Relaxed structures from a DFT study of a Ge vacancy near the interface of SiO2 on Si0.5Ge0.5(001) strained to Si

They can include metastable forms and reference structures, such as a clean host or a free molecule. Learned potentials proposed many of the starting structures, and made any amorphous part.

A periodic cell (Ge87H12O138Si178), relaxed in HSE06:
415
Lattice="10.8886 10.8886 0 -10.8886 10.8886 0 0.5626 0.159 30.5215" pbc="T T T"
O -8.02 8.153 0.146
O 2.85 8.159 0.153
O -2.522 2.681 0.276
O -2.519 13.545 0.263
Si 1.696 7.075 0.618
Si -6.95 9.309 0.641
Si 3.931 9.31 0.635
Si -6.492 15.038 0.638
Si 4.421 15.042 0.625
Si 1.702 17.96 0.587
Si -9.576 12.11 0.719
Si 1.335 12.081 0.703
Si -1.746 19.991 0.739
Si -3.381 7.335 0.816
Si -1.743 9.104 0.781
Si -3.601 12.412 0.774
Si 7.286 12.429 0.773
Si -1.441 14.654 0.836
Si -3.384 18.226 0.761
Si -1.449 3.777 0.883
Si 2.818 5.397 1.904
Ge 5.613 8.209 1.928
Si 2.831 16.287 1.861
Ge 0.133 19.105 1.948
Ge -5.274 8.22 1.976
Ge 0.138 8.222 1.999
Si -8.08 10.865 2.014
Si 2.815 10.854 2.032
Ge -5.182 13.662 2.043
Si -2.573 16.372 1.989
Si -2.579 5.482 2.057
Si 8.292 10.821 2.112
Ge 0.117 13.488 2.147
Ge 5.712 13.67 2.057
Ge 0.107 2.606 2.206
Si -2.603 10.821 2.152
Ge 4.222 6.77 3.337
Si 1.566 14.934 3.335
Ge 4.194 17.646 3.338
Si 1.545 4.063 3.413
Si -9.405 9.533 3.417
Si 6.858 9.563 3.434
Ge -6.677 12.267 3.373
Ge 4.214 12.27 3.378
Si -3.872 15.033 3.45
Ge -1.175 17.67 3.413
Si -3.886 4.131 3.504
Ge -1.172 6.787 3.468
Si 1.501 9.541 3.463
Si -4.012 9.552 3.508
Ge 9.617 12.125 3.596
Ge -1.251 12.166 3.579
Si -2.614 19.098 4.726
Si -8.045 8.171 4.76
Si -2.588 8.191 4.822
Si 2.891 8.171 4.784
Si -7.995 13.633 4.823
Si 2.88 13.651 4.799
Ge 0.215 16.245 4.769
Ge -5.303 16.307 4.836
Si -2.579 2.737 4.89
Ge 0.185 5.379 4.869
Ge -5.366 10.9 4.894
Ge 5.541 10.887 4.868
Si -2.574 13.672 4.857
Ge 5.544 16.314 4.859
Ge 0.156 21.646 4.948
Ge 0.155 10.816 4.952
Ge -3.92 6.812 6.243
Ge 1.58 6.797 6.237
Si -6.757 9.5 6.224
Si 4.186 9.514 6.244
Ge -9.344 12.23 6.244
Si -6.671 14.974 6.246
Si -1.2 15.001 6.213
Ge -3.865 17.716 6.2
Ge 1.507 17.681 6.203
Si -1.312 20.313 6.249
Si -1.223 4.054 6.266
Si -1.277 9.493 6.285
Ge 6.956 12.242 6.284
Ge -3.916 12.29 6.255
Ge 1.553 12.283 6.256
Si 4.16 14.977 6.258
Si -2.581 5.397 7.631
Ge -5.332 8.207 7.639
Ge 0.149 8.164 7.642
Ge 5.627 8.193 7.639
Si 2.858 10.857 7.645
Si -2.253 16.598 7.581
Ge -0.234 18.672 7.63
Ge 0.155 2.719 7.672
Si 2.893 5.413 7.662
Si -8.126 10.755 7.653
Si 8.308 10.808 7.66
Si -2.594 10.874 7.659
Ge -5.22 13.735 7.67
Ge 0.137 13.678 7.662
Ge 5.566 13.654 7.657
Si 2.818 16.327 7.657
Si 1.556 4.063 9.047
Ge -1.238 6.767 9.036
Si -3.946 9.546 9.045
Si 1.518 9.524 9.039
Ge -6.705 12.24 8.991
Ge 4.174 12.261 9.042
Si -3.71 15.161 9.013
Si 1.32 20.202 9.003
Ge 4.233 6.81 9.066
Si 7.122 9.367 9.085
Ge 9.635 12.208 9.072
Ge -1.257 12.27 9.068
Si 6.98 14.968 9.052
Si 1.364 15.144 9.078
Ge 4.175 17.7 9.066
Ge 0.158 5.378 10.443
Si -2.597 8.171 10.391
Si 2.86 8.206 10.448
Ge 5.628 10.826 10.425
Ge -5.338 10.898 10.439
Si -7.991 13.618 10.437
Si 2.797 13.716 10.437
Ge -0.18 16.618 10.444
Si -2.285 18.77 10.439
Ge 0.142 10.855 10.455
Si 8.299 13.627 10.467
Si -2.572 13.7 10.469
Ge -5.217 16.319 10.454
Ge 5.598 16.305 10.455
Si 2.79 19.074 10.454
Ge 0.13 21.668 10.46
Ge 1.549 6.774 11.841
Si -1.291 9.496 11.792
Si -6.753 9.577 11.819
Si 4.183 9.575 11.833
Ge -9.319 12.205 11.82
Ge 1.556 12.258 11.841
Si -6.632 14.958 11.826
Si 4.2 14.972 11.847
Si -1.267 20.326 11.845
Si -1.229 4.063 11.858
Ge -3.889 6.808 11.857
Ge -3.977 12.319 11.853
Ge 6.922 12.267 11.875
Si -1.246 15.022 11.888
Ge -3.832 17.683 11.896
Ge 1.492 17.663 11.878
Si -2.663 10.823 13.148
Ge 0.18 2.703 13.218
Si 2.94 5.401 13.226
Ge 0.068 8.127 13.187
Ge -5.332 8.247 13.165
Ge 5.599 8.254 13.182
Si 8.227 10.777 13.174
Ge 0.181 13.649 13.235
Si -2.546 5.41 13.267
Si -8.019 10.883 13.321
Si 2.877 10.899 13.301
Ge 5.54 13.675 13.347
Si 2.899 16.29 13.261
Ge 0.096 19.029 13.285
Ge -5.334 13.688 13.375
Si -2.565 16.281 13.353
Si 1.466 9.456 14.528
Ge 9.624 12.12 14.486
Ge -1.284 12.164 14.478
Si 1.603 4.052 14.6
Ge 4.279 6.847 14.603
Si -3.987 9.546 14.625
Ge 4.254 17.749 14.614
Si 1.491 20.352 14.599
Ge -1.252 6.786 14.732
Si 6.914 9.534 14.669
Si 1.59 14.952 14.655
Si 7.013 15.027 14.707
Ge -6.725 12.285 14.82
Ge 4.167 12.285 14.82
Si -3.89 15.021 14.777
Ge -1.249 17.669 14.788
Si 0.048 10.736 15.831
Si 2.808 8.171 15.942
Si 8.372 13.537 15.924
Si 0.06 21.62 15.878
Ge 0.255 5.377 16.024
Si -2.646 8.239 16.047
Si -2.511 13.543 15.967
Si 2.82 19.059 15.996
Ge -5.072 5.71 16.095
Ge 5.812 5.726 16.129
Si 8.25 8.236 16.095
Ge 0.251 16.267 16.092
Si 3.004 2.998 16.207
Ge -5.264 10.882 16.158
Ge 5.618 10.882 16.171
Si 3.012 13.876 16.224
O 1.073 0.902 16.6
O 1.075 11.771 16.572
Si -0.819 3.625 17.191
Si -0.805 14.495 17.241
Si 4.222 4.605 17.345
Si -1.462 9.753 17.325
Si 4.235 15.49 17.347
Si 1.827 6.573 17.351
Si -6.885 9.607 17.373
Si 3.978 9.597 17.351
Si 9.434 9.755 17.362
Si -3.572 12.052 17.406
Si 7.322 12.059 17.399
Si 1.835 17.461 17.397
Si 0.789 2.035 17.721
O 2.28 2.688 17.701
Si 0.802 12.887 17.714
O 2.297 13.53 17.711
Ge -3.942 7.177 17.761
Ge 6.936 7.187 17.793
O 3.058 5.636 17.89
O -2.474 10.927 17.889
O 8.42 10.941 17.898
O 3.076 16.521 17.907
H -7.8 10.571 18.043
H 3.057 10.553 18.023
H -1.268 4.059 18.523
O -0.895 8.948 18.636
O -5.878 14.853 18.616
H -1.239 14.889 18.593
O 5.031 14.866 18.62
O 1.097 7.202 18.659
O -4.082 12.901 18.703
O 6.824 12.914 18.693
O 1.106 18.087 18.709
O -0.891 19.841 18.677
Si -5.529 8.555 18.903
Si 5.326 8.558 18.902
O 0.324 12.106 19.044
O 0.313 1.265 19.058
O -3.333 4.48 19.423
Si -0.247 7.675 19.405
Si -4.57 14.291 19.369
Si 6.334 14.296 19.373
O -3.348 15.365 19.411
Si -0.252 18.555 19.436
O -1.286 6.423 19.467
O -1.294 17.303 19.469
Si -2.864 6.029 19.651
O -4.919 9.841 19.741
O 5.918 9.855 19.736
Si -2.873 16.91 19.659
O -6.103 7.532 20.057
O 4.751 7.538 20.056
Si 0.033 1.258 20.643
Si 0.054 12.145 20.631
O 0.185 8.169 20.881
O -5.043 13.998 20.869
O 5.86 13.985 20.868
O 0.161 19.036 20.922
O -1.53 12.09 21.014
O 9.335 12.086 21.012
O 0.672 2.612 21.208
O -3.129 6.326 21.239
Si -5.218 10.41 21.232
Si 5.637 10.414 21.234
O -10.191 10.786 21.233
O 0.727 10.8 21.244
O 0.694 13.517 21.157
O -3.13 17.198 21.248
O -6.216 11.674 21.281
O 4.646 11.683 21.296
O -7.624 13.843 21.525
O 3.276 13.879 21.516
Si -6.292 7.679 21.662
Si 4.577 7.678 21.663
Si -6.161 13.227 21.733
Si 4.727 13.239 21.734
O -3.822 10.903 21.847
O 7.041 10.9 21.838
O 1.614 4.965 21.922
Si 0.071 9.45 21.856
O 1.611 15.876 21.908
Si 0.043 20.336 21.872
O 3.058 7.268 22.023
O 3.073 18.168 22.012
Si 1.798 3.347 22.088
O -5.924 9.208 22.065
O 4.939 9.208 22.067
O -1.508 9.718 22.109
O 9.351 9.717 22.114
Si -2.266 11.146 22.118
Si 8.595 11.145 22.115
Si 1.799 14.257 22.061
O -5.329 6.694 22.495
O 5.55 6.694 22.484
Si -3.837 6.115 22.685
Si -3.851 17 22.69
Si 2.344 6.074 22.842
Si 2.348 16.98 22.83
O -3.882 4.558 23.143
O -3.899 15.445 23.153
O 0.807 9.155 23.251
O -5.657 13.408 23.261
O 5.23 13.423 23.261
O 0.773 20.064 23.275
O 1.547 2.828 23.592
O 3.484 5.253 23.641
O -2.122 11.827 23.566
O 8.74 11.83 23.561
O 1.529 13.727 23.558
O 3.483 16.148 23.627
O 1.338 6.693 23.935
O -3.119 6.954 23.869
O 1.354 17.605 23.929
O -3.142 17.844 23.876
Si -4.673 14.379 24.104
Si 6.221 14.391 24.099
H 1.982 3.253 24.336
H 1.976 14.131 24.306
Si 0.691 8.08 24.444
Si 0.677 18.971 24.454
O -0.84 7.797 24.788
O -0.847 18.644 24.789
O -3.662 13.441 24.938
O 7.221 13.45 24.944
Si -2.778 12.089 25.008
Si 8.103 12.097 25.009
Si 3.936 5.112 25.173
Si -2.267 7.231 25.215
O -5.549 15.217 25.175
O 5.349 15.244 25.162
Si 3.932 16.002 25.158
Si -2.284 18.11 25.221
O -3.685 10.802 25.437
O 7.201 10.812 25.452
O 1.427 8.648 25.743
O 2.751 4.224 25.841
O 4.084 6.563 25.845
O 2.759 15.086 25.811
O 4.06 17.45 25.844
O 1.389 19.54 25.767
O -2.098 5.832 26.027
O -1.554 12.328 26.033
O 9.338 12.341 26.02
O -2.142 16.709 26.037
O -2.929 8.362 26.173
O 7.962 8.369 26.175
O -5.44 8.825 26.214
O 5.45 8.832 26.232
Si -3.999 9.552 26.426
Si 6.893 9.558 26.439
H -8.036 10.618 26.384
H 2.848 10.622 26.427
O 0.788 2.674 26.674
O 0.79 13.549 26.675
Si -6.332 7.659 26.922
Si 4.564 7.659 26.933
Si -8.725 9.448 26.936
Si 2.161 9.434 26.944
Si -0.709 2.235 27.145
Si 2.059 3.554 27.137
Si 2.06 14.441 27.116
Si -0.707 13.111 27.154
O -1.493 3.618 27.491
Si -1.872 5.199 27.499
O -7.627 8.402 27.55
O -1.491 14.498 27.493
Si -1.888 16.075 27.504
O 3.261 8.389 27.56
O -7.725 13.501 27.837
O 3.164 13.518 27.84
O -3.972 10.171 27.929
O 6.922 10.172 27.944
O -5.56 15.046 27.936
O 5.341 15.049 27.922
O -5.463 6.841 28.028
O 5.433 6.838 28.037
O 1.065 9.904 28.041
O 1.644 4.736 28.142
O 1.641 15.649 28.087
O 1.105 20.841 28.055
O -0.659 6.026 28.214
O -0.674 16.919 28.199
O -3.248 5.383 28.318
O -5.474 12.353 28.298
O 5.412 12.354 28.272
O -3.254 16.243 28.344
O -0.518 12.053 28.374
O 10.364 12.068 28.367
Si -6.29 13.723 28.538
Si 4.608 13.729 28.525
Si -4.837 16.342 28.611
Si 6.06 16.349 28.594
Si -4.707 11.115 29.017
Si 6.174 11.126 29.015
Si 0.608 5.52 29.094
Si 0.141 10.736 29.073
Si 11.032 10.761 29.07
Si 0.607 16.41 29.058
O -0.97 9.742 29.724
O 9.923 9.745 29.684
O 1.437 6.705 29.813
O -5.768 10.211 29.841
O 5.103 10.229 29.838
O 1.44 17.589 29.784
H -3.106 7.245 29.909
H -3.119 18.154 29.853
O -3.611 11.775 29.993
O 7.259 11.805 29.991
O -6.478 14.053 30.112
O 4.44 14.051 30.103
O 0.032 15.353 30.122
O 0.024 4.488 30.176
O 5.78 5.384 30.213
H 2.516 13.128 30.245
O 5.806 16.272 30.199
H 2.464 2.285 30.257
O -9.928 11.219 30.382
O 1.002 11.181 30.359

A periodic cell (Ge87H12O138Si178, charge -1, net moment 1 μB), relaxed in HSE06:
415
Lattice="10.8886 10.8886 0 -10.8886 10.8886 0 0.5626 0.159 30.5215" pbc="T T T"
O -8.021 8.153 0.147
O 2.856 8.161 0.157
O -2.523 2.675 0.282
O -2.515 13.546 0.266
Si 1.697 7.078 0.618
Si -6.948 9.31 0.641
Si 3.936 9.312 0.649
Si -6.49 15.039 0.641
Si 4.414 15.044 0.639
Si 1.701 17.963 0.599
Si -9.571 12.114 0.717
Si 1.334 12.093 0.719
Si -3.375 7.334 0.81
Si -1.738 9.103 0.779
Si -3.6 12.415 0.777
Si 7.285 12.425 0.786
Si -1.441 14.659 0.847
Si -3.383 18.228 0.774
Si -1.744 19.991 0.752
Si -1.451 3.777 0.884
Si 2.816 5.4 1.898
Ge 5.621 8.214 1.949
Si 2.823 16.288 1.879
Ge -5.268 8.217 1.967
Ge 0.141 8.223 2.002
Si -8.076 10.869 2.011
Si 2.814 10.858 2.039
Ge -5.179 13.664 2.046
Si -2.571 16.375 2.004
Ge 0.134 19.106 1.965
Si -2.58 5.482 2.058
Si -2.598 10.82 2.146
Si 8.29 10.816 2.128
Ge 5.71 13.671 2.065
Ge 0.108 2.611 2.198
Ge 0.118 13.503 2.166
Ge 4.216 6.767 3.336
Ge 4.199 17.654 3.337
Si 1.544 4.066 3.405
Si -9.397 9.542 3.421
Ge -6.675 12.269 3.372
Ge 4.212 12.272 3.389
Si 1.547 14.957 3.375
Ge -1.174 17.671 3.435
Si -3.887 4.134 3.51
Ge -1.172 6.787 3.469
Si 1.499 9.544 3.47
Si 6.88 9.546 3.474
Si -4.009 9.55 3.499
Si -3.876 15.034 3.458
Ge 9.625 12.132 3.593
Ge -1.258 12.168 3.58
Si -8.037 8.173 4.759
Si -2.588 8.192 4.821
Si 2.891 8.172 4.786
Si -8.001 13.639 4.815
Si 2.876 13.657 4.809
Ge -5.31 16.313 4.838
Ge 0.199 16.27 4.831
Si -2.588 19.085 4.785
Si -2.577 2.736 4.891
Ge 0.186 5.379 4.868
Ge -5.357 10.898 4.886
Ge 5.545 10.887 4.876
Si -2.572 13.674 4.864
Ge 5.542 16.317 4.861
Ge 0.153 21.653 4.947
Ge 0.152 10.822 4.954
Ge -3.92 6.815 6.244
Ge 1.58 6.796 6.237
Si -6.749 9.509 6.218
Si 4.186 9.512 6.249
Ge -9.337 12.235 6.236
Si -6.678 14.97 6.239
Si -1.249 15.016 6.248
Ge -3.863 17.676 6.224
Ge 1.503 17.743 6.231
Si -1.221 4.053 6.267
Si -1.279 9.496 6.285
Ge 6.967 12.236 6.292
Ge -3.922 12.291 6.253
Ge 1.545 12.291 6.265
Si 4.159 14.983 6.266
Si -1.24 20.294 6.288
Si -2.58 5.397 7.629
Ge -5.332 8.211 7.638
Ge 0.148 8.165 7.64
Ge 5.63 8.183 7.632
Si 2.855 10.859 7.644
Si 2.812 16.346 7.65
Ge 0.158 2.716 7.67
Si 2.893 5.411 7.661
Si -8.092 10.789 7.654
Si 8.333 10.794 7.652
Si -2.597 10.877 7.658
Ge -5.262 13.7 7.671
Ge 0.121 13.689 7.661
Ge 5.571 13.654 7.655
Si -2.355 16.518 7.683
Ge -0.159 18.724 7.765
Si 1.557 4.061 9.047
Ge -1.239 6.767 9.036
Si -3.948 9.548 9.045
Si 1.516 9.524 9.039
Ge -6.709 12.24 8.992
Ge 4.176 12.262 9.041
Si -3.787 15.086 8.995
Si 1.389 20.267 8.971
Ge 4.234 6.807 9.067
Si 7.146 9.343 9.07
Ge 9.642 12.203 9.074
Ge -1.263 12.273 9.07
Si 6.982 14.968 9.052
Si 1.346 15.168 9.066
Ge 4.173 17.707 9.068
Ge 0.158 5.376 10.442
Si -2.598 8.173 10.39
Si 2.86 8.204 10.444
Ge 5.641 10.812 10.407
Ge -5.34 10.9 10.441
Si -7.993 13.616 10.441
Si 2.787 13.728 10.421
Ge -0.221 16.66 10.415
Si -2.24 18.706 10.396
Si 2.799 19.1 10.449
Ge 0.138 10.856 10.453
Si 8.303 13.624 10.463
Si -2.595 13.691 10.469
Ge -5.23 16.298 10.453
Ge 5.599 16.309 10.45
Ge 0.155 21.669 10.452
Ge 1.548 6.774 11.841
Si -1.292 9.496 11.793
Si -6.744 9.577 11.826
Si 4.188 9.574 11.824
Ge -9.323 12.21 11.826
Ge 1.556 12.263 11.832
Si -6.644 14.958 11.833
Si 4.197 14.972 11.837
Ge 1.487 17.669 11.849
Si -1.257 20.302 11.806
Si -1.228 4.061 11.858
Ge -3.889 6.808 11.856
Ge -3.977 12.309 11.862
Ge 6.925 12.258 11.864
Si -1.254 15.031 11.864
Ge -3.821 17.672 11.869
Si 8.241 10.76 13.146
Ge 0.181 2.706 13.222
Si 2.933 5.4 13.232
Ge 0.068 8.127 13.187
Ge -5.326 8.248 13.169
Ge 5.607 8.242 13.161
Si -2.663 10.818 13.156
Ge 0.172 13.656 13.215
Si 2.893 16.298 13.241
Si -2.545 5.41 13.264
Si -8.018 10.885 13.321
Si 2.879 10.899 13.29
Ge 5.54 13.67 13.332
Si -2.569 16.275 13.343
Ge 0.101 19.03 13.272
Ge -5.338 13.686 13.375
Si 1.468 9.458 14.523
Ge 9.623 12.109 14.472
Ge -1.279 12.167 14.473
Si 1.597 4.055 14.608
Ge 4.281 6.85 14.595
Si -3.984 9.542 14.633
Si 6.92 9.527 14.649
Si 1.588 14.954 14.637
Ge 4.252 17.745 14.606
Si 1.491 20.351 14.593
Ge -1.252 6.786 14.731
Si 7.011 15.022 14.697
Ge -6.727 12.285 14.823
Ge 4.167 12.284 14.81
Si -3.891 15.019 14.773
Ge -1.248 17.667 14.771
Si 0.049 10.736 15.827
Si 2.809 8.171 15.938
Si 8.371 13.528 15.909
Si 0.059 21.617 15.872
Ge 0.251 5.38 16.031
Si -2.512 13.541 15.964
Si 2.82 19.057 15.99
Ge -5.075 5.705 16.087
Ge 5.81 5.724 16.123
Si -2.644 8.235 16.052
Si 8.251 8.232 16.083
Ge 0.25 16.267 16.08
Si 3.001 2.998 16.208
Ge -5.264 10.882 16.16
Ge 5.624 10.877 16.153
Si 3.01 13.878 16.209
O 1.069 0.897 16.604
O 1.076 11.763 16.58
Si -0.826 3.621 17.183
Si -0.806 14.496 17.233
Si 4.22 4.606 17.342
Si 3.985 9.597 17.342
Si -1.46 9.752 17.323
Si 4.232 15.488 17.339
Si 1.827 6.574 17.351
Si -6.886 9.603 17.37
Si 9.432 9.751 17.352
Si -3.569 12.05 17.405
Si 7.322 12.054 17.387
Si 1.834 17.459 17.388
Si 0.784 2.035 17.717
O 2.275 2.687 17.703
Si 0.802 12.891 17.709
O 2.296 13.536 17.701
Ge -3.946 7.171 17.757
Ge 6.936 7.186 17.785
O 3.058 5.637 17.892
O -2.47 10.927 17.891
O 8.419 10.938 17.893
O 3.075 16.518 17.903
H -7.801 10.562 18.049
H 3.07 10.557 18.018
H -1.285 4.043 18.517
O -0.892 8.951 18.639
O -5.878 14.853 18.614
H -1.236 14.891 18.586
O 5.027 14.863 18.616
O 1.099 7.204 18.663
O -4.079 12.9 18.705
O 6.823 12.912 18.683
O 1.105 18.083 18.703
O -0.893 19.839 18.671
Si -5.53 8.552 18.899
Si 5.329 8.557 18.894
O 0.331 12.117 19.049
O 0.31 1.272 19.061
O -3.337 4.477 19.425
Si -0.248 7.674 19.404
Si -4.57 14.291 19.366
Si 6.332 14.292 19.363
O -3.348 15.365 19.414
Si -0.252 18.554 19.428
O -1.288 6.422 19.465
O -1.294 17.303 19.47
Si -2.867 6.028 19.646
O -4.919 9.837 19.742
O 5.92 9.853 19.736
Si -2.874 16.912 19.655
O -6.105 7.532 20.058
O 4.75 7.539 20.052
Si 0.029 1.26 20.643
Si 0.052 12.145 20.632
O 0.179 8.164 20.884
O -5.047 13.999 20.867
O 5.858 13.978 20.86
O 0.163 19.037 20.915
O -1.533 12.088 21.013
O 9.331 12.086 21.014
O 0.666 2.612 21.218
O -3.13 6.326 21.236
Si -5.221 10.41 21.229
Si 5.637 10.411 21.232
O -10.193 10.788 21.233
O 0.722 10.796 21.243
O 0.69 13.512 21.174
O -3.129 17.198 21.248
O -6.219 11.674 21.278
O 4.644 11.678 21.298
O -7.628 13.842 21.527
O 3.275 13.876 21.514
Si -6.293 7.679 21.661
Si 4.576 7.676 21.659
Si -6.164 13.227 21.73
Si 4.727 13.235 21.729
O -3.826 10.905 21.848
O 7.039 10.899 21.841
O 1.611 4.965 21.929
Si 0.065 9.447 21.855
O 1.611 15.871 21.915
Si 0.042 20.335 21.865
O 3.058 7.267 22.021
O 3.072 18.166 22.014
Si 1.795 3.347 22.093
O -5.929 9.21 22.065
O 4.939 9.205 22.067
O -1.514 9.717 22.108
O 9.35 9.713 22.11
Si -2.27 11.145 22.116
Si 8.593 11.142 22.114
Si 1.801 14.253 22.068
O -5.329 6.697 22.497
O 5.548 6.691 22.48
Si -3.837 6.117 22.681
Si -3.851 17 22.688
Si 2.345 6.076 22.845
Si 2.349 16.978 22.834
O -3.884 4.559 23.14
O -3.901 15.445 23.153
O 0.799 9.155 23.252
O -5.659 13.407 23.258
O 5.23 13.423 23.257
O 0.773 20.062 23.27
O 1.549 2.83 23.599
O 3.485 5.253 23.642
O -2.122 11.826 23.564
O 8.741 11.823 23.562
O 1.542 13.724 23.568
O 3.483 16.149 23.632
O 1.345 6.698 23.941
O -3.116 6.954 23.866
O 1.351 17.604 23.929
O -3.147 17.843 23.878
Si -4.675 14.377 24.102
Si 6.221 14.391 24.096
H 1.98 3.258 24.342
H 1.986 14.134 24.314
Si 0.69 8.083 24.448
Si 0.674 18.972 24.451
O -0.838 7.789 24.794
O -0.851 18.647 24.784
O -3.663 13.439 24.935
O 7.223 13.45 24.937
Si -2.777 12.089 25.007
Si 8.105 12.097 25.01
Si 3.936 5.113 25.174
Si -2.269 7.228 25.215
O -5.552 15.214 25.174
O 5.349 15.24 25.162
Si 3.934 16.002 25.163
Si -2.286 18.112 25.221
O -3.683 10.802 25.436
O 7.202 10.815 25.457
O 1.422 8.66 25.745
O 2.747 4.231 25.843
O 4.089 6.566 25.84
O 2.76 15.089 25.817
O 4.066 17.45 25.846
O 1.388 19.541 25.763
O -2.108 5.829 26.028
O -1.551 12.333 26.029
O 9.342 12.346 26.017
O -2.139 16.713 26.038
O -2.93 8.363 26.171
O 7.962 8.373 26.175
O -5.441 8.827 26.221
O 5.45 8.835 26.234
Si -3.998 9.554 26.429
Si 6.893 9.561 26.444
H -8.04 10.617 26.387
H 2.86 10.622 26.425
O 0.787 2.68 26.68
O 0.791 13.553 26.676
Si -6.331 7.66 26.928
Si 4.566 7.659 26.933
Si -8.73 9.447 26.938
Si 2.166 9.44 26.946
Si -0.71 2.237 27.149
Si 2.059 3.56 27.141
Si 2.061 14.443 27.123
Si -0.706 13.114 27.154
O -1.499 3.618 27.492
Si -1.876 5.199 27.502
O -7.631 8.399 27.548
O -1.491 14.5 27.489
Si -1.884 16.078 27.506
O 3.26 8.386 27.556
O -7.721 13.506 27.833
O 3.166 13.518 27.844
O -3.967 10.176 27.928
O 6.922 10.175 27.948
O -5.555 15.047 27.933
O 5.34 15.05 27.927
O -5.465 6.841 28.033
O 5.436 6.838 28.034
O 1.078 9.919 28.046
O 1.646 4.742 28.146
O 1.643 15.651 28.094
O 1.095 20.838 28.051
O -0.658 6.029 28.202
O -0.668 16.92 28.198
O -3.25 5.384 28.322
O -5.474 12.354 28.294
O 5.412 12.354 28.28
O -3.252 16.247 28.342
O -0.52 12.054 28.371
O 10.36 12.065 28.365
Si -6.286 13.726 28.538
Si 4.609 13.73 28.534
Si -4.834 16.343 28.613
Si 6.057 16.349 28.605
Si -4.706 11.118 29.019
Si 6.174 11.126 29.025
Si 0.604 5.527 29.095
Si 0.146 10.745 29.079
Si 11.03 10.76 29.075
Si 0.608 16.412 29.068
O -0.96 9.741 29.719
O 9.923 9.747 29.694
O 1.432 6.713 29.811
O -5.768 10.208 29.835
O 5.106 10.227 29.845
O 1.441 17.59 29.791
H -3.093 7.24 29.902
H -3.121 18.158 29.866
O -3.611 11.781 29.991
O 7.262 11.806 29.996
O -6.475 14.056 30.109
O 4.439 14.054 30.109
O 0.026 15.353 30.123
H 2.463 2.288 30.25
O 0.008 4.495 30.167
O 5.78 5.385 30.212
O 5.799 16.273 30.206
H 2.517 13.136 30.259
O -9.92 11.223 30.375
O 0.997 11.201 30.365
